First-principles data

Crystal; Functional; Remark; log10 of the forward rate coefficient in s⁻¹ at 200 °C; log10 of the forward rate coefficient in s⁻¹ at 300 °C; log10 of the forward rate coefficient in s⁻¹ at 400 °C
reaction cyclo[C(CCH)CCHCHCH]* → cyclo[C(C)CCHCHCH]* + CH* on Ni/Si-terminated NiSi(111); harmonic transition-state theory on r2SCAN+rVV10//rev-vdW-DF2; "the same calculation in rev-vdW-DF2 missed its lab check on barriers; a much lower path may exist"; -9.2; -5.3; -2.6